{"formula": "baddeleyite-type hafnium oxide", "case": "Ru incorporated on the Hf sublattice (Ru_Hf), charge state +1, total spin 3/2, approximate point group C1", "xc": "DD-PBE0 on HSE06 geometries", "net spin on all the Hf atoms [electrons]": 0.03, "net spin on all the O atoms [electrons]": 0.83, "net spin on all the Ru atoms [electrons]": 2.14}